Relaxed structures from a DFT study of interstitial H near the interface of Al2O3 on Al0.25Ga0.75N(0001)

They can include metastable forms and reference structures, such as a clean host or a free molecule. Learned potentials proposed many of the starting structures, and made any amorphous part.

A periodic cell (Al71Ga56H5N75O79, net moment 1 μB), relaxed in r2SCAN:
286
Lattice="11.4785 0 0 -0.4415 11.47 0 -0.3357 -0.4538 23.5157" pbc="T T T"
N 5.589 3.185 0.021
N 2.548 3.988 0.091
N 10.97 4.795 0.133
N 7.872 5.499 0.072
N 0.805 10.092 0.055
N 0.363 1.683 0.194
N 8.748 2.4 0.167
N 4.716 6.297 0.199
N 6.924 8.597 0.177
N 3.955 9.339 0.242
N 6.544 0.17 0.308
N 1.747 7.082 0.268
N 10.053 7.846 0.323
N 9.118 10.922 0.325
Al 5.184 1.458 0.724
Ga 2.18 2.18 0.731
Ga 7.379 3.726 0.706
Ga 10.494 3.006 0.775
Ga 4.328 4.474 0.769
Ga 1.244 5.256 0.809
Ga 9.591 6.008 0.831
Ga 6.552 6.766 0.783
Al 3.493 7.581 0.845
Ga 2.567 10.626 0.76
Ga 10.96 11.34 0.811
Al 8.292 0.72 0.888
Ga 0.365 8.353 0.857
Ga 8.673 9.092 0.902
Al 5.672 9.842 0.859
N 5.17 1.396 2.659
N 2.155 2.17 2.695
N 10.52 2.97 2.716
N 7.398 3.727 2.687
N 4.317 4.49 2.717
N 6.524 6.799 2.732
N 3.399 7.563 2.727
N 5.661 9.895 2.741
N 2.553 10.673 2.713
N 10.948 11.371 2.749
N 8.239 0.684 2.76
N 1.248 5.304 2.754
N 9.616 6.015 2.774
N 0.398 8.306 2.793
N 8.725 9.09 2.814
Al 6.501 0.184 3.341
Al 3.444 0.933 3.337
Ga 5.638 3.194 3.324
Ga 3.87 9.366 3.35
Ga 0.367 1.696 3.363
Ga 8.736 2.475 3.362
Ga 2.551 3.975 3.35
Ga 10.956 4.747 3.389
Ga 7.832 5.505 3.366
Ga 4.753 6.285 3.354
Al 1.687 7.046 3.378
Ga 10.071 7.81 3.39
Ga 6.951 8.58 3.408
Ga 0.809 10.116 3.398
Ga 9.163 10.891 3.397
N 6.516 0.176 5.239
N 3.403 0.893 5.251
N 0.31 1.719 5.317
N 8.78 2.475 5.316
N 5.641 3.212 5.278
N 2.543 3.974 5.298
N 10.927 4.703 5.346
N 7.806 5.543 5.316
N 4.792 6.313 5.309
N 1.664 7.033 5.274
N 10.032 7.838 5.337
N 3.836 9.384 5.298
N 0.825 10.125 5.342
N 9.168 10.835 5.347
N 6.985 8.558 5.357
Ga 8.28 0.678 5.925
Ga 5.172 1.428 5.904
Ga 2.096 2.189 5.947
Al 10.501 2.955 5.949
Ga 7.41 3.731 5.921
Ga 4.317 4.505 5.894
Ga 9.603 6.024 5.922
Al 6.524 6.804 5.913
Ga 3.426 7.579 5.921
Ga 0.346 8.325 5.939
Al 8.73 9.082 5.932
Ga 5.628 9.866 5.916
Al 2.549 10.63 5.924
Ga 11.386 -0.086 5.961
Ga 1.222 5.253 5.954
N 4.261 4.492 7.837
N 6.522 6.802 7.802
N 8.744 9.092 7.827
N 2.564 10.603 7.824
N -0.063 -0.056 7.919
N 8.276 0.702 7.884
N 5.153 1.445 7.856
N 2.051 2.224 7.928
N 10.487 2.898 7.86
N 7.428 3.696 7.876
N 1.246 5.222 7.931
N 9.61 6.009 7.865
N 3.427 7.62 7.878
N 0.342 8.313 7.889
N 5.576 9.871 7.866
Ga 5.617 3.234 8.445
Ga 4.748 6.292 8.423
Ga 6.954 8.613 8.437
Ga 6.494 0.189 8.498
Ga 3.39 0.916 8.507
Al 0.321 1.685 8.536
Al 8.736 2.443 8.459
Al 2.564 3.966 8.48
Ga 10.899 4.715 8.5
Ga 7.833 5.52 8.466
Ga 1.671 7.049 8.509
Ga 10.052 7.789 8.505
Al 3.848 9.376 8.475
Ga 0.805 10.092 8.533
Ga 9.187 10.879 8.489
N 8.754 2.46 10.347
N 5.584 3.268 10.39
N 2.639 3.975 10.395
N 7.801 5.531 10.418
N 4.752 6.267 10.351
N 6.925 8.688 10.375
N 3.843 9.412 10.38
N 9.204 10.874 10.435
N 6.448 0.197 10.464
N 3.361 0.883 10.483
N 0.287 1.677 10.49
N 10.859 4.689 10.475
N 1.679 7.024 10.491
N 10.052 7.754 10.457
N 0.848 10.043 10.503
Ga 7.387 3.713 10.915
Ga 1.215 5.194 10.88
Ga 5.114 1.507 11.03
Ga 2.074 2.219 11.041
Al 10.436 2.923 11.025
Al 4.359 4.553 11.003
Ga 6.493 6.857 10.951
Ga 3.478 7.592 10.972
Ga 8.735 9.1 10.984
Al 5.588 9.901 10.981
Ga 8.269 0.672 11.05
Ga 0.328 8.257 11.144
Al 2.542 10.603 11.12
Ga -0.074 -0.193 11.165
Ga 9.528 6.003 11.17
H 8.303 0.658 12.58
O 1.123 4.974 12.719
O 6.572 7.316 12.729
O 5.342 9.886 12.729
O 7.303 3.377 12.758
O 4.675 4.731 12.793
O 3.845 7.477 12.786
O 9.034 8.955 12.814
O 4.724 2.006 12.866
O 10.377 2.971 12.857
O 2.585 10.827 12.938
O 1.868 2.397 12.974
O 8.973 6.098 13.012
O -0.261 10.681 12.966
O 0.214 7.876 13.06
Al 8.131 7.64 13.544
Al 5.662 3.375 13.64
Al 0.51 3.51 13.6
Al 8.731 2.863 13.731
Al 5.307 8.265 13.689
Al 3.951 6.037 13.807
Al 0.81 6.364 13.773
Al 4.175 10.695 13.813
Al 10.539 9.181 13.922
Al 3.303 2.131 13.99
Al 1.089 11.172 14.173
O 8.598 1.272 14.563
O -0.399 5.423 14.631
O 2.374 6.143 14.664
O 5.468 0.391 14.834
Al 9.303 5.705 14.79
O 6.931 8.547 14.756
O 0.303 0.85 14.907
O 4.118 3.44 14.928
O 5.073 6.757 14.926
O 4.229 9.283 14.86
O 9.543 7.607 14.986
O 2.993 0.748 15.094
O 6.662 2.908 15.096
O 9.013 3.944 15.057
O 0.727 9.695 15.141
O 9.429 10.18 15.1
Al 10.059 0.433 15.173
O 0.809 3.379 15.339
Al 6.984 1.088 15.42
O 7.494 5.833 15.556
Al 7.96 9.54 15.839
Al 6.481 7.222 16.009
Al 7.479 4.122 16.188
Al -0.144 4.758 16.317
Al 4.461 0.739 16.381
Al 0.381 1.951 16.365
Al 2.334 6.325 16.43
O 7.23 11.024 16.397
Al 4.007 9 16.545
O 10.196 1.306 16.687
Al 4.303 3.794 16.657
O 2.49 8.079 16.718
O 9.727 5.704 16.823
Al 0.976 9.112 16.767
O 0.741 6.097 16.949
Al 9.614 7.487 16.889
O 6.097 1.343 17.042
O 7.956 8.181 16.99
O 5.289 7.931 17.224
O 5.902 4.371 17.252
O 3.247 5.09 17.317
O 10.795 8.768 17.288
O 3.923 10.632 17.293
H 2.293 1.434 17.428
O 3.738 2.212 17.355
O -0.194 3.374 17.51
O 1.397 1.072 17.642
O 8.48 3.706 17.676
Al 7.142 0.307 17.929
Al 9.595 2.378 17.942
O 1.574 9.768 18.366
Al 9.085 5.266 18.544
O 8.479 1.11 18.658
O 9.712 7.144 18.868
Al 5.067 7.572 18.95
Al 10.251 9.17 18.972
Al 1.509 -0.147 19.087
Al 5.959 4.586 19.053
O 5.874 10.717 19.08
O -0.64 10.905 19.134
Al 3.551 2.3 19.198
O 2.152 3.505 19.223
Al 2.916 5.219 19.231
O 8.669 10.028 19.201
Al 4.051 10.542 19.193
Al 0.277 3.387 19.318
O 4.664 5.898 19.299
O 3.733 8.707 19.261
O 3.306 0.508 19.392
O 10.62 2.021 19.424
O 10.661 4.853 19.424
O 1.688 6.543 19.381
Al 1.94 8.343 19.535
Al 9.845 0.37 19.553
O 5.008 3.188 19.632
O 7.566 5.157 19.583
Al -0.188 6.569 19.676
Al 7.091 9.619 19.718
O 6.496 8.019 19.799
O 0.117 8.416 19.947
O 1.557 -0.358 21.003
O 3.077 5.01 21.146
O 3.947 10.538 21.149
O 0.544 3.551 21.191
O 9.335 0.526 21.286
O 6.77 1.95 21.266
O 3.409 2.185 21.275
O 2.043 8.583 21.346
O 10.803 6.269 21.438
Al 5.353 2.881 21.533
O 8.962 3.767 21.465
O 5.838 4.711 21.467
Al 7.627 5.07 21.544
O 7.224 9.694 21.487
Al 3.145 0.348 21.574
O 8.023 6.862 21.604
O 4.818 7.562 21.579
O 10.015 9.194 21.603
Al 0.461 9.502 21.635
Al 2.235 3.555 21.737
Al 8.387 2.031 21.798
Al 10.604 4.465 21.762
Al 6.624 8.003 21.757
Al 4.479 5.816 21.856
Al 3.667 8.923 21.898
Al 9.635 7.458 22.017
Al 8.746 10.395 22.027
H 0.012 1.205 22.688
H 6.251 -0.296 22.799
H 1.374 6.654 22.763
N 3.162 0.445 23.509

A periodic cell (Al71Ga56H5N75O79, charge -1), relaxed in r2SCAN:
286
Lattice="11.4785 0 0 -0.4415 11.47 0 -0.3357 -0.4538 23.5157" pbc="T T T"
N 3.507 0.875 0.021
N 5.594 3.17 0.053
N 2.545 3.991 0.123
N 10.962 4.793 0.104
N 7.858 5.487 0.078
N 0.817 10.086 0.064
N 0.368 1.679 0.195
N 8.736 2.392 0.154
N 4.727 6.283 0.212
N 6.935 8.585 0.19
N 6.548 0.156 0.318
N 1.748 7.075 0.277
N 10.054 7.84 0.319
N 3.964 9.319 0.263
N 9.127 10.915 0.322
Al 5.184 1.452 0.728
Ga 2.196 2.171 0.716
Ga 10.487 3.006 0.743
Ga 7.359 3.71 0.689
Ga 4.334 4.455 0.767
Ga 1.232 5.245 0.795
Ga 9.587 5.996 0.804
Ga 6.551 6.756 0.785
Al 3.498 7.565 0.845
Ga 0.366 8.347 0.845
Ga 2.579 10.616 0.758
Ga 10.968 11.334 0.8
Al 8.295 0.712 0.874
Ga 8.681 9.086 0.892
Al 5.678 9.829 0.862
N 5.168 1.387 2.674
N 2.15 2.163 2.697
N 10.513 2.966 2.701
N 7.395 3.72 2.692
N 4.312 4.484 2.729
N 6.519 6.793 2.74
N 3.394 7.552 2.733
N 5.659 9.887 2.749
N 2.55 10.662 2.722
N 10.946 11.368 2.746
N 8.237 0.677 2.755
N 1.236 5.298 2.754
N 9.61 6.009 2.762
N 0.392 8.301 2.79
N 8.723 9.086 2.811
Al 6.498 0.179 3.337
Al 3.438 0.927 3.334
Ga 0.362 1.695 3.349
Ga 5.633 3.188 3.32
Ga 2.543 3.97 3.34
Ga 3.865 9.357 3.346
Ga 8.731 2.47 3.351
Ga 10.947 4.742 3.376
Ga 7.828 5.497 3.356
Ga 4.747 6.276 3.353
Al 1.678 7.038 3.37
Ga 10.066 7.802 3.377
Ga 6.949 8.574 3.404
Ga 0.805 10.11 3.392
Ga 9.16 10.887 3.386
N 6.504 0.175 5.235
N 3.39 0.893 5.252
N 0.299 1.72 5.309
N 8.767 2.473 5.312
N 5.627 3.21 5.279
N 2.529 3.971 5.295
N 10.912 4.702 5.338
N 7.793 5.541 5.31
N 4.779 6.308 5.312
N 1.65 7.029 5.268
N 10.019 7.836 5.328
N 3.824 9.381 5.297
N 0.811 10.122 5.339
N 9.157 10.835 5.339
N 6.974 8.558 5.354
Ga 8.265 0.675 5.92
Ga 5.16 1.425 5.903
Ga 2.084 2.188 5.947
Al 10.487 2.953 5.946
Ga 7.394 3.731 5.917
Ga 4.302 4.5 5.897
Ga 1.207 5.249 5.949
Ga 9.587 6.023 5.915
Al 6.512 6.803 5.91
Ga 3.412 7.575 5.915
Ga 0.332 8.32 5.931
Al 8.717 9.084 5.927
Ga 5.616 9.866 5.914
Al 2.537 10.629 5.923
Ga 11.373 -0.084 5.954
N 4.241 4.491 7.839
N 6.504 6.808 7.797
N 8.725 9.1 7.821
N 2.547 10.606 7.82
N -0.083 -0.049 7.909
N 8.251 0.701 7.874
N 5.135 1.443 7.85
N 2.038 2.227 7.925
N 10.47 2.9 7.856
N 7.404 3.701 7.868
N 1.225 5.221 7.922
N 9.585 6.013 7.854
N 3.404 7.617 7.865
N 0.324 8.309 7.876
N 5.557 9.876 7.858
Al 8.71 2.443 8.45
Ga 4.73 6.296 8.422
Ga 6.932 8.621 8.443
Ga 6.469 0.192 8.518
Ga 3.377 0.92 8.521
Al 0.31 1.688 8.542
Ga 5.595 3.227 8.457
Al 2.542 3.969 8.495
Ga 10.876 4.723 8.495
Ga 7.808 5.524 8.472
Ga 1.651 7.046 8.511
Ga 10.03 7.795 8.498
Al 3.831 9.371 8.47
Ga 0.783 10.093 8.521
Ga 9.166 10.89 8.493
N 8.715 2.457 10.323
N 4.727 6.277 10.339
N 5.555 3.26 10.392
N 2.606 3.986 10.412
N 7.766 5.54 10.419
N 10.022 7.77 10.439
N 6.896 8.707 10.374
N 3.82 9.398 10.36
N 9.178 10.898 10.433
N 6.415 0.207 10.475
N 3.341 0.883 10.485
N 0.277 1.689 10.49
N 10.821 4.702 10.455
N 1.65 7.019 10.484
N 0.815 10.046 10.47
Ga 7.359 3.713 10.921
Ga 1.174 5.196 10.911
Al 10.392 2.926 10.992
Al 4.345 4.561 11.006
Ga 6.457 6.873 10.968
Ga 3.452 7.59 10.991
Ga 8.709 9.121 10.98
Al 5.545 9.913 11.017
Ga 8.233 0.683 11.078
Ga 5.077 1.512 11.108
Ga 2.072 2.217 11.091
Ga 0.303 8.268 11.133
Al 2.519 10.584 11.097
Ga -0.091 -0.185 11.171
Ga 9.494 6.028 11.17
H 8.256 0.675 12.612
O 7.301 3.366 12.745
O 0.977 4.976 12.745
O 6.51 7.393 12.724
O 5.242 9.94 12.744
O 10.314 2.964 12.79
O 4.713 4.759 12.75
O 3.792 7.458 12.799
O 9.004 9.008 12.8
O 4.669 1.992 12.931
O 2.53 10.723 12.869
O 1.869 2.419 13.002
O 8.938 6.193 12.987
O 0.197 7.896 13.01
O -0.268 10.694 12.953
Al 0.439 3.43 13.535
Al 8.062 7.725 13.541
Al 5.668 3.348 13.658
Al 5.223 8.338 13.714
Al 8.721 2.897 13.784
Al 3.974 6.009 13.832
Al 0.81 6.407 13.79
Al 10.528 9.197 13.921
Al 4.095 10.836 13.9
Al 1.163 11.056 14.131
Al 3.194 2.195 14.248
O 8.794 1.323 14.643
O 2.37 6.107 14.675
O 5.699 0.358 14.847
O -0.437 5.77 14.77
Al 9.27 5.829 14.764
O 6.904 8.609 14.767
O 3.296 0.471 14.944
O 4.267 3.6 14.88
O 5.061 6.812 14.928
O 4.171 9.334 14.882
O 0.551 0.785 14.976
O 9.035 4.076 15.011
O 9.421 7.733 15.004
O 6.793 2.898 15.08
O 0.738 9.589 15.101
O 9.515 10.239 15.085
Al 10.277 0.476 15.246
O 0.27 3.418 15.237
Al 7.168 1.071 15.462
O 7.485 5.888 15.539
H 2.252 2.505 15.63
Al 8.065 9.524 15.81
Al 6.475 7.27 16.012
Al 7.551 4.16 16.19
Al -0.246 4.794 16.319
Al 4.674 0.7 16.381
Al 0.722 2.02 16.42
O 7.391 11.003 16.43
Al 2.318 6.281 16.46
Al 4.425 3.847 16.626
Al 4.001 9.008 16.566
O 2.492 8.049 16.745
O 10.485 1.269 16.774
Al 0.983 9.09 16.763
O 9.675 5.742 16.904
Al 9.577 7.506 16.98
O 7.936 8.214 17.035
O 6.284 1.325 17.064
O 0.756 6.018 17.058
O 3.991 2.214 17.159
O 5.284 7.933 17.238
O 6 4.412 17.262
O 3.319 5.088 17.312
O 10.801 8.769 17.303
O 4.032 10.632 17.339
O -0.103 3.434 17.564
O 8.577 3.665 17.652
Al 7.284 0.265 17.949
Al 9.751 2.368 17.919
O 1.622 1.341 18.002
O 1.599 9.797 18.336
O 8.599 1.11 18.642
Al 9.092 5.206 18.591
Al 3.261 2.183 18.762
O 9.744 7.17 18.934
Al 5.086 7.571 18.956
Al 10.313 9.195 19.001
Al 1.571 -0.089 19.081
Al 5.92 4.528 19.073
O 5.979 10.706 19.109
O 2.164 3.578 19.242
O 8.732 10.023 19.245
Al 4.164 10.57 19.235
O -0.578 10.911 19.185
Al 0.34 3.374 19.327
Al 2.967 5.207 19.256
O 4.686 5.908 19.33
O 3.78 8.736 19.297
O 1.748 6.564 19.41
O 3.458 0.503 19.501
O 10.648 2.057 19.493
O 4.817 3.183 19.547
O 10.656 4.839 19.529
Al 1.988 8.369 19.53
Al 9.923 0.401 19.579
O 7.558 5.093 19.594
Al -0.135 6.572 19.678
Al 7.16 9.567 19.715
O 6.523 7.985 19.811
O 0.175 8.434 19.959
O 1.621 -0.353 21.021
O 6.731 1.975 21.231
O 0.579 3.534 21.225
O 3.075 5.027 21.194
O 4.045 10.525 21.223
O 9.332 0.528 21.3
Al 5.239 2.838 21.397
O 5.819 4.665 21.44
O 2.084 8.591 21.361
Al 3.22 0.365 21.54
O 3.435 2.189 21.457
O 8.952 3.754 21.481
Al 7.61 5.03 21.529
O 10.862 6.294 21.463
O 7.265 9.651 21.495
O 8.041 6.824 21.615
O 4.849 7.546 21.611
O 10.052 9.19 21.618
Al 0.507 9.513 21.623
Al 2.268 3.541 21.748
Al 10.616 4.466 21.684
Al 8.353 2.027 21.769
Al 6.647 7.976 21.758
Al 4.494 5.801 21.858
Al 3.704 8.915 21.911
Al 9.656 7.45 22
Al 8.771 10.386 22.014
H 0.025 1.204 22.688
H 6.23 -0.317 22.808
H 1.376 6.642 22.772

A periodic cell (Al71Ga56H5N75O79, charge -1), relaxed in r2SCAN:
286
Lattice="11.4785 0 0 -0.4415 11.47 0 -0.3357 -0.4538 23.5157" pbc="T T T"
N 5.606 3.195 0.044
N 3.514 0.916 0.064
N 2.562 3.981 0.074
N 10.982 4.785 0.127
N 7.883 5.493 0.093
N 0.373 1.669 0.233
N 8.758 2.399 0.174
N 4.722 6.311 0.21
N 6.935 8.595 0.18
N 3.953 9.353 0.231
N 0.808 10.04 0.195
N 6.555 0.173 0.312
N 1.751 7.071 0.285
N 10.062 7.824 0.347
N 9.129 10.917 0.328
Al 5.191 1.468 0.726
Ga 2.195 2.179 0.733
Ga 7.382 3.721 0.695
Ga 10.51 2.997 0.76
Ga 4.332 4.478 0.75
Ga 1.261 5.236 0.787
Ga 9.602 5.988 0.825
Ga 6.559 6.762 0.773
Al 3.496 7.597 0.833
Al 5.672 9.842 0.841
Ga 2.576 10.642 0.774
Ga 10.971 11.328 0.835
Al 8.304 0.715 0.878
Ga 0.365 8.317 0.905
Ga 8.684 9.085 0.893
N 5.183 1.399 2.677
N 2.158 2.174 2.715
N 10.524 2.968 2.718
N 7.405 3.724 2.695
N 4.32 4.492 2.718
N 6.53 6.797 2.734
N 3.401 7.566 2.728
N 5.665 9.894 2.736
N 2.562 10.672 2.743
N 8.246 0.68 2.76
N 1.254 5.297 2.752
N 9.622 6.006 2.781
N 0.396 8.287 2.838
N 8.729 9.086 2.816
N 10.948 11.369 2.779
Al 6.506 0.184 3.333
Al 3.451 0.936 3.335
Ga 5.643 3.197 3.316
Ga 2.557 3.974 3.345
Ga 4.756 6.287 3.339
Ga 3.875 9.366 3.346
Ga 0.372 1.696 3.361
Ga 8.741 2.473 3.352
Ga 10.964 4.743 3.381
Ga 7.836 5.501 3.357
Al 1.694 7.034 3.381
Ga 10.066 7.8 3.393
Ga 6.953 8.579 3.395
Ga 0.815 10.109 3.398
Ga 9.163 10.886 3.396
N 6.516 0.176 5.236
N 3.404 0.897 5.255
N 0.31 1.721 5.319
N 8.779 2.475 5.314
N 5.641 3.216 5.277
N 2.543 3.975 5.3
N 10.927 4.703 5.344
N 7.805 5.543 5.314
N 4.793 6.313 5.303
N 1.668 7.027 5.279
N 10.026 7.835 5.342
N 3.839 9.382 5.299
N 0.824 10.122 5.347
N 9.164 10.833 5.349
N 6.983 8.559 5.351
Ga 8.278 0.678 5.919
Ga 5.173 1.43 5.895
Ga 2.096 2.189 5.941
Al 10.5 2.955 5.945
Ga 7.409 3.733 5.914
Ga 4.318 4.508 5.887
Ga 9.6 6.021 5.918
Al 6.523 6.805 5.908
Ga 3.43 7.577 5.916
Ga 0.344 8.32 5.928
Al 8.725 9.08 5.93
Ga 5.63 9.865 5.909
Al 2.551 10.629 5.917
Ga 11.385 -0.086 5.952
Ga 1.221 5.25 5.952
N 5.151 1.447 7.846
N 4.259 4.497 7.828
N 6.517 6.807 7.799
N 8.735 9.089 7.823
N 2.563 10.603 7.815
N -0.069 -0.055 7.907
N 8.27 0.703 7.876
N 2.048 2.226 7.92
N 10.483 2.901 7.856
N 7.424 3.701 7.869
N 1.239 5.223 7.927
N 9.602 6.009 7.859
N 3.425 7.62 7.869
N 0.335 8.308 7.875
N 5.574 9.873 7.856
Ga 5.612 3.236 8.438
Ga 4.745 6.295 8.426
Ga 6.944 8.618 8.447
Ga 6.487 0.189 8.496
Ga 3.387 0.918 8.5
Al 0.317 1.684 8.53
Al 8.731 2.445 8.455
Al 2.562 3.968 8.473
Ga 10.89 4.719 8.498
Ga 7.825 5.525 8.469
Ga 1.668 7.053 8.502
Ga 10.045 7.79 8.502
Al 3.848 9.376 8.468
Ga 0.8 10.089 8.514
Ga 9.181 10.878 8.481
N 8.744 2.462 10.337
N 5.574 3.273 10.374
N 2.634 3.98 10.379
N 7.786 5.541 10.418
N 4.743 6.273 10.35
N 10.041 7.757 10.447
N 6.906 8.701 10.382
N 3.839 9.412 10.362
N 9.192 10.872 10.416
N 6.435 0.202 10.451
N 3.353 0.884 10.466
N 0.279 1.678 10.477
N 10.848 4.697 10.464
N 1.674 7.031 10.473
N 0.837 10.039 10.466
Ga 7.376 3.716 10.909
Ga 1.21 5.201 10.868
Ga 8.258 0.67 11.046
Ga 5.105 1.511 11.027
Ga 2.068 2.222 11.038
Al 10.426 2.927 11.02
Al 4.353 4.556 11.005
Ga 6.477 6.87 10.973
Ga 3.472 7.603 10.978
Ga 8.722 9.102 10.992
Al 5.564 9.916 11.016
Ga -0.085 -0.201 11.146
Ga 0.319 8.261 11.141
Al 2.53 10.593 11.096
Ga 9.515 6.013 11.183
H 8.288 0.611 12.569
O 7.285 3.371 12.736
O 1.127 4.984 12.691
O 6.536 7.359 12.738
O 4.71 2.015 12.841
O 10.359 2.993 12.836
O 4.684 4.747 12.785
O 3.835 7.509 12.786
O 9.013 8.936 12.807
O 5.27 9.952 12.753
O 1.871 2.429 12.941
O -0.283 10.633 12.91
O 2.53 10.764 12.881
O 8.947 6.103 13.005
O 0.201 7.845 13.026
Al 0.494 3.533 13.588
Al 8.101 7.641 13.569
Al 8.709 2.884 13.732
Al 5.652 3.37 13.653
Al 5.274 8.344 13.728
Al 3.975 6.064 13.799
Al 0.825 6.358 13.77
Al 10.524 9.161 13.927
Al 4.077 10.79 13.882
Al 3.288 2.138 13.98
Al 1.065 11.137 14.128
O 8.596 1.277 14.508
O -0.399 5.401 14.585
O 2.395 6.127 14.636
O 0.301 0.873 14.777
Al 9.311 5.719 14.803
O 6.923 8.573 14.768
O 5.494 0.444 14.855
O 3.063 0.644 14.941
O 4.126 3.436 14.915
O 5.062 6.8 14.935
O 4.215 9.354 14.909
O 9.001 3.967 15.04
O 9.531 7.616 14.982
Al 10.074 0.46 15.121
O 6.681 2.94 15.083
O 0.672 9.632 15.072
O 9.431 10.2 15.066
O 0.848 3.399 15.302
Al 7.022 1.097 15.434
O 7.492 5.871 15.553
Al 7.982 9.553 15.842
Al 6.463 7.254 16.037
Al 7.488 4.146 16.194
Al 0.465 1.94 16.314
Al -0.106 4.768 16.299
Al 4.499 0.798 16.43
Al 2.384 6.333 16.41
O 7.271 11.036 16.391
O 10.211 1.378 16.592
Al 4.002 9.09 16.614
Al 4.323 3.797 16.664
O 2.533 8.08 16.659
Al 0.949 8.991 16.683
O 9.748 5.684 16.782
O 0.747 6.185 16.84
Al 9.584 7.461 16.938
O 6.197 1.377 17.036
O 7.942 8.196 17.006
O 5.92 4.43 17.241
O 5.277 7.981 17.249
O 3.837 2.237 17.336
O 3.248 5.083 17.311
O 10.75 8.767 17.252
O 1.423 1.004 17.363
O 3.913 10.723 17.356
O -0.139 3.403 17.494
O 8.508 3.698 17.668
Al 9.641 2.371 17.909
Al 7.169 0.294 17.951
O 1.494 9.689 18.247
Al 1.5 -0.095 18.634
O 8.551 1.07 18.642
Al 9.118 5.228 18.556
O 9.709 7.041 18.836
Al 10.388 9.257 18.941
Al 5.943 4.658 19.044
Al 5.032 7.663 18.986
O 6.003 10.548 19.002
Al 3.662 2.137 19.153
Al 2.95 5.186 19.245
O 8.796 9.995 19.247
O -0.539 10.951 19.208
H 5.083 0.979 19.31
Al 0.348 3.355 19.297
O 2.202 3.472 19.284
O 4.652 5.971 19.303
O 3.72 8.818 19.315
Al 4.152 10.819 19.286
O 10.645 2.035 19.402
O 1.712 6.542 19.353
O 2.919 0.459 19.542
O 10.7 4.816 19.458
Al 1.93 8.381 19.524
Al 9.914 0.393 19.582
O 4.925 3.345 19.649
O 7.578 5.132 19.593
Al -0.171 6.555 19.669
Al 7.212 9.505 19.662
O 6.528 7.942 19.813
O 0.105 8.373 19.916
O 0.561 3.51 21.209
O 3.07 5.046 21.177
O 3.942 10.629 21.203
O 9.348 0.534 21.302
O 6.787 2.034 21.271
O 3.486 2.181 21.331
O 10.833 6.261 21.449
O 2.013 8.623 21.354
O 1.396 -0.288 21.49
Al 5.321 2.904 21.49
O 8.981 3.77 21.479
O 5.843 4.757 21.508
Al 7.634 5.059 21.528
O 7.289 9.651 21.455
Al 3.022 0.366 21.574
O 8.054 6.846 21.63
O 4.818 7.604 21.594
Al 2.27 3.532 21.674
Al 10.633 4.452 21.723
Al 6.643 7.99 21.744
O 10.072 9.178 21.682
Al 8.4 2.043 21.795
Al 0.469 9.549 21.775
Al 4.477 5.852 21.852
Al 3.656 8.98 21.856
Al 9.669 7.445 22.03
Al 8.784 10.385 22.016
H 0.08 1.13 22.729
H 6.236 -0.283 22.8
H 1.361 6.657 22.781
